rhombohedral lanthanum gallate, uniaxially strained by +0.75% along [0001] by r2SCAN+D4 => electron effective mass 0.48 m0
TlGeI3 in No. 160 by r2SCAN => electron effective mass 0.33 m0
strontium aluminum tantalate (Sr2AlTaO6) in No. 123, -0.75% biaxial strain parallel to (110) by PBEsol (remark: doubtful) => electron effective mass 0.40 m0
LiInSn2O6 in No. 25 by PBE => electron effective mass 0.22 m0
MoSTe in No. 160, at a pressure of 4 GPa by TASK => electron effective mass 0.50 m0
ordered Mg0.25Cd0.25Zn0.5S in No. 156, -3% [0001] uniaxial strain, lateral dimensions fixed by PBE => electron effective mass 0.18 m0
Ba2ScTaO6 in Amm2, +0.5% uniaxial strain along [010] by PBE => electron effective mass 0.78 m0
alumotantite (aluminum tantalate) by PBE (remark: doubtful) => electron effective mass 0.88 m0
CdSnSi2O7 in No. 5 by PBE => electron effective mass 0.36 m0
SnLaSbTe4, two-dimensional (2D) nanosheet by PBE => electron effective mass 0.32 m0
HfSiN2O in No. 9 by optB88-vdW => electron effective mass 0.81 m0
ordered Ba0.5Sr0.5ZrO3 in No. 123, uniaxially strained by -0.8% along [100] by PBE => electron effective mass 0.47 m0
ordered InGa0.5Al0.5S3 in No. 187, at a pressure of 2 GPa by GLLB-SC => electron effective mass 0.20 m0
ZrO2 in P42/nmc by PBEsol+U => electron effective mass 0.76 m0
beta-chromium(III) phosphate in No. 63, (001) plane strained biaxially by +3%, remaining dimensions unchanged by PBEsol (remark: not the ground state) => electron effective mass 1.25 m0
GePH6F, two-dimensional (2D) nanosheet by PBE+D2 => electron effective mass 0.51 m0